At the rev-vdW-DF2//r2SCAN+rVV10 level, the reaction O-H* + MoCl5 → O-MoCl4* + HCl at a full inhibitor layer of butyl(dimethylamino)dimethylsilane (bound by SiMe2(nBu)(NMe2) + H* → SiC6H15* + C2H7N; 2.1 per nm²), less one molecule per cell, on amorphous SiO2 with 4.1 OH per nm² (1.45 nm² cell) (remark: not checked against measurements; one patch of a glass that a learned potential made; the slab has a lower form) shows a ΔETS (vs. separated reactants) of 0.09 eV, an Ea from the adsorbed state of 0.72 eV, an inhibitor-induced shift in transition-state energy (inhibited minus uninhibited surface, each at its best site) of 0.40 eV, a ΔE_rxn (separated reactants → adsorbed products) of -0.51 eV and a reaction energy from the separated reactants to the separated products of -0.18 eV.
According to rev-vdW-DF2//r2SCAN+rVV10, the reaction [C5H7O2]* + Mo(C6H6)2 → [C5H7O2]Mo(C6H6)* + C6H6 at a full inhibitor layer of acetylacetone (enol) (bound by Hacac → C5H7O2* + ½ H2; 2.7 per nm²) on clean W(110) (1.48 nm² supercell) (remark: not checked against measurements; a structure isn't fully relaxed; from a constrained structure, not a true saddle) has a ΔETS (vs. separated reactants) of 1.71 eV.
According to optB88-vdW//r2SCAN+rVV10, the reaction Ti(NMe2)4 → Ti(NMe2)3* + NMe2* (Ti(NMe2)4 = tetrakis(dimethylamido)titanium) at a full inhibitor layer of butanethiol (bound by BuSH → C4H9S* + ½ H2; 5.7 per nm²) on clean Ru(0001) (1.57 nm² supercell) (remark: not checked against measurements; a surface atom is drawn up, over an unknown barrier; the top may be a constrained point on the way into the layer) has a ΔETS (vs. separated reactants) of 6.54 eV and an inhibitor-induced shift in transition-state energy (inhibited minus uninhibited surface, each at its best site) of 8.82 eV.
At the rev-vdW-DF2//r2SCAN+rVV10 level, the reaction N-H* + HfCl4 → N-HfCl3* + HCl at a full inhibitor layer of hexafluoroacetylacetone (enol) (bound by Hhfac + NH2* → C5HO2F6* + NH3; 1.7 per nm²) on amorphous Si3N4 with 4.3 NH2 and 4.3 NH per nm² (1.16 nm² cell) (remark: not checked against measurements; its edge-sharing tetrahedra may be unusually reactive; one patch of a glass that a learned potential made; the slab has a lower form) shows a ΔETS (vs. separated reactants) of 1.07 eV, an Ea from the adsorbed state of 1.62 eV, an inhibitor-induced shift in transition-state energy (inhibited minus uninhibited surface, each at its best site) of 2.14 eV, a ΔE_rxn (separated reactants → adsorbed products) of 0.80 eV and a reaction energy from the separated reactants to the separated products of 0.38 eV.
At the r2SCAN+rVV10 level, the reaction Al-O + H2O → Al-OH + H-O of one molecule with one Al-O bond in glassy Al2O3 (one typical bond, r = 1.95 Å, θ(Al–O–Al) = 98°/121° to it, nearest neighbors of attacked Al: 5 O, of leaving O: 3 Al) (remark: barely checked against measurements; a learned potential made the glass; other bonds change too; probably about 0.2 eV too low, to judge by coupled cluster on molecules; the search is unsure in glasses with a metal; includes a lasting rearrangement of the glass) shows an E(TS) − E(free molecule) − E(empty glass) of 2.08 eV.